First-principles data

Formula; Symmetry; Method; Result
MgTi2In3; P4/mmm; r²SCAN; "field gradient Vzz (Mg) 0.08 ×10²¹ V/m²; field gradient's asymmetry (Mg) 0.00; quadrupole coupling size (Mg) 0.370 MHz; highest NQR line (Mg) 0.111 MHz; field gradient Vzz (Ti) 3.43 ×10²¹ V/m²; field gradient's asymmetry (Ti) 0.00"
Ta6VPd; I4/mmm; r²SCAN; "field gradient Vzz (V) -6.73 ×10²¹ V/m²; field gradient's asymmetry (V) 0.04; quadrupole coupling size (V) 8.46 MHz; highest NQR line (V) 1.81 MHz; field gradient Vzz (Pd) -1.41 ×10²¹ V/m²; field gradient's asymmetry (Pd) 0.03"
Bi3ScS6; P21/m; r2SCAN+rVV10; "field gradient Vzz (Sc) 0.87 ×10²¹ V/m²; field gradient's asymmetry (Sc) 0.80; quadrupole coupling size (Sc) 4.65 MHz; highest NQR line (Sc) 0.927 MHz"
C12H10CrO3S; P21; r2SCAN+rVV10; "field gradient Vzz (Cr) 3.59 ×10²¹ V/m²; field gradient's asymmetry (Cr) 0.26; quadrupole coupling size (Cr) 13.0 MHz; highest NQR line (Cr) 6.58 MHz; field gradient Vzz (S) -28.0 ×10²¹ V/m²; field gradient's asymmetry (S) 0.61"
RbCdBr3; Pnma; r2SCAN+rVV10; "field gradient Vzz (Rb) -2.14 ×10²¹ V/m²; field gradient's asymmetry (Rb) 0.68; quadrupole coupling size (Rb) 6.90 MHz; highest NQR line (Rb) 3.70 MHz; field gradient Vzz (Cd) -4.59 ×10²¹ V/m²; field gradient's asymmetry (Cd) 0.72"
C16H16I2O14Zn2; C2; r2SCAN+rVV10; "field gradient Vzz (I) 109 ×10²¹ V/m²; field gradient's asymmetry (I) 0.16; quadrupole coupling size (I) 1809 MHz; highest NQR line (I) 540 MHz"
CoNb2S6; P-1; r2SCAN+rVV10; "field gradient Vzz (Co) 7.84 ×10²¹ V/m²; field gradient's asymmetry (Co) 0.64; quadrupole coupling size (Co) 79.6 MHz; highest NQR line (Co) 16.3 MHz"
VFeCoIr; Pmmm; r²SCAN; "field gradient Vzz (V) -1.35 ×10²¹ V/m²; field gradient's asymmetry (V) 0.58; quadrupole coupling size (V) 1.69 MHz; highest NQR line (V) 0.350 MHz; field gradient Vzz (Fe) -1.67 ×10²¹ V/m²; field gradient's asymmetry (Fe) 0.44"
PrMgRh; Pnma; r²SCAN; "field gradient Vzz (Mg) -0.44 ×10²¹ V/m²; field gradient's asymmetry (Mg) 0.48; quadrupole coupling size (Mg) 2.10 MHz; highest NQR line (Mg) 0.605 MHz; field gradient Vzz (Rh) -6.81 ×10²¹ V/m²; field gradient's asymmetry (Rh) 0.42"
LiCa2PaS5; Cmc21; r2SCAN+rVV10; "field gradient Vzz (Li) -0.081 ×10²¹ V/m²; field gradient's asymmetry (Li) 0.71; quadrupole coupling size (Li) 0.078 MHz; highest NQR line (Li) 0.042 MHz; field gradient Vzz (Pa) 26.5 ×10²¹ V/m²; field gradient's asymmetry (Pa) 0.05"
GaHf4S8; R-3m; r²SCAN; "field gradient Vzz (Ga) -1.11 ×10²¹ V/m²; field gradient's asymmetry (Ga) 0.00; quadrupole coupling size (Ga) 4.59 MHz; highest NQR line (Ga) 2.29 MHz"
C16H12Ag2N8; P-1; r2SCAN+rVV10; "field gradient Vzz (Ag) 13.1 ×10²¹ V/m²; field gradient's asymmetry (Ag) 0.40"
Sc3Ni2Ga7; Cmmm; r²SCAN; "field gradient Vzz (Ni) -1.27 ×10²¹ V/m²; field gradient's asymmetry (Ni) 0.11; quadrupole coupling size (Ni) 4.97 MHz; highest NQR line (Ni) 2.49 MHz"
Sr4SnS5; I4; r2SCAN+rVV10; "field gradient Vzz (Sr) 1.10 ×10²¹ V/m²; field gradient's asymmetry (Sr) 0.39; quadrupole coupling size (Sr) 8.11 MHz; highest NQR line (Sr) 1.34 MHz; field gradient Vzz (Sn) -16.4 ×10²¹ V/m²; field gradient's asymmetry (Sn) 0.00"
MgAl4; Immm; r²SCAN; "field gradient Vzz (Mg) 0.25 ×10²¹ V/m²; field gradient's asymmetry (Mg) 0.53; quadrupole coupling size (Mg) 1.23 MHz; highest NQR line (Mg) 0.350 MHz"
ScAg2In4; P4/mmm; r²SCAN; "field gradient Vzz (In) 9.98 ×10²¹ V/m²; field gradient's asymmetry (In) 0.44; quadrupole coupling size (In) 186 MHz; highest NQR line (In) 30.6 MHz"
Ta4NbRu; Cmmm; r²SCAN; "field gradient Vzz (Nb) -3.85 ×10²¹ V/m²; field gradient's asymmetry (Nb) 0.02; quadrupole coupling size (Nb) 29.8 MHz; highest NQR line (Nb) 4.96 MHz; field gradient Vzz (Ru) 4.79 ×10²¹ V/m²; field gradient's asymmetry (Ru) 0.43"
La3Ge3Si2; Cmcm; r²SCAN; "field gradient Vzz (Si) -4.75 ×10²¹ V/m²; field gradient's asymmetry (Si) 0.09"
Ta6Ni16Si7; Fm-3m; r²SCAN; "field gradient Vzz (Ta) 12.5 ×10²¹ V/m²; field gradient's asymmetry (Ta) 0.00; quadrupole coupling size (Ta) 957 MHz; highest NQR line (Ta) 205 MHz"
LiSi2O2(AsO4); C2/c; r²SCAN; "field gradient Vzz (Li) -0.043 ×10²¹ V/m²; field gradient's asymmetry (Li) 0.02; quadrupole coupling size (Li) 0.042 MHz; highest NQR line (Li) 0.021 MHz; field gradient Vzz (Si) -2.51 ×10²¹ V/m²; field gradient's asymmetry (Si) 0.38"
La2ZnMnO6; C2/m; r2SCAN+U; "field gradient Vzz (La) -9.89 ×10²¹ V/m²; field gradient's asymmetry (La) 0.75; quadrupole coupling size (La) 49.3 MHz; highest NQR line (La) 9.92 MHz; field gradient Vzz (Zn) -0.54 ×10²¹ V/m²; field gradient's asymmetry (Zn) 0.69"
Sc3InAl2; P4/mmm; r²SCAN; "field gradient Vzz (In) -12.5 ×10²¹ V/m²; field gradient's asymmetry (In) 0.00; quadrupole coupling size (In) 233 MHz; highest NQR line (In) 38.9 MHz; field gradient Vzz (Al) -2.42 ×10²¹ V/m²; field gradient's asymmetry (Al) 0.00"
MgCoIn2; Imm2; r²SCAN; "field gradient Vzz (Mg) 1.71 ×10²¹ V/m²; field gradient's asymmetry (Mg) 0.19; quadrupole coupling size (Mg) 8.21 MHz; highest NQR line (Mg) 2.44 MHz; field gradient Vzz (Co) -6.27 ×10²¹ V/m²; field gradient's asymmetry (Co) 0.25"
CsTlO2; R-3m; r²SCAN; "field gradient Vzz (Cs) -22.2 ×10²¹ V/m²; field gradient's asymmetry (Cs) 0.00; quadrupole coupling size (Cs) 1.85 MHz; highest NQR line (Cs) 0.395 MHz; field gradient Vzz (Tl) 15.0 ×10²¹ V/m²; field gradient's asymmetry (Tl) 0.00"
NbVMo2; Pmma; r²SCAN; "field gradient Vzz (Nb) -1.18 ×10²¹ V/m²; field gradient's asymmetry (Nb) 0.19; quadrupole coupling size (Nb) 9.10 MHz; highest NQR line (Nb) 1.51 MHz"
Y2Ni2Ge3; Cmcm; r²SCAN; "field gradient Vzz (Ni) -1.92 ×10²¹ V/m²; field gradient's asymmetry (Ni) 0.69; quadrupole coupling size (Ni) 7.53 MHz; highest NQR line (Ni) 4.05 MHz"
La2Al3Si4; Cmce; r²SCAN; "field gradient Vzz (La) 1.80 ×10²¹ V/m²; field gradient's asymmetry (La) 0.58; quadrupole coupling size (La) 8.97 MHz; highest NQR line (La) 1.85 MHz"
Ti3Mo2Ga; Cmmm; r²SCAN; "field gradient Vzz (Ga) -1.03 ×10²¹ V/m²; field gradient's asymmetry (Ga) 0.68; quadrupole coupling size (Ga) 4.26 MHz; highest NQR line (Ga) 2.29 MHz"
K2Cu2PaTe4; C2/m; r2SCAN+rVV10; "field gradient Vzz (K) -0.62 ×10²¹ V/m²; field gradient's asymmetry (K) 0.18; quadrupole coupling size (K) 0.897 MHz; highest NQR line (K) 0.451 MHz; field gradient Vzz (Cu) 1.51 ×10²¹ V/m²; field gradient's asymmetry (Cu) 0.55"
Zr2CoNi6; C2/m; r²SCAN; "field gradient Vzz (Zr) 4.18 ×10²¹ V/m²; field gradient's asymmetry (Zr) 0.06; quadrupole coupling size (Zr) 17.8 MHz; highest NQR line (Zr) 5.34 MHz; field gradient Vzz (Co) 0.52 ×10²¹ V/m²; field gradient's asymmetry (Co) 0.32"
EuInCl3; Cmcm; r2SCAN+rVV10; "field gradient Vzz (Eu) 6.46 ×10²¹ V/m²; field gradient's asymmetry (Eu) 0.40; quadrupole coupling size (Eu) 141 MHz; highest NQR line (Eu) 41.1 MHz; field gradient Vzz (In) 1.61 ×10²¹ V/m²; field gradient's asymmetry (In) 0.39"
Na2LiInSb2; Ibam; r2SCAN+rVV10; "field gradient Vzz (Sb) -23.0 ×10²¹ V/m²; field gradient's asymmetry (Sb) 0.13; quadrupole coupling size (Sb) 301 MHz; highest NQR line (Sb) 90.1 MHz"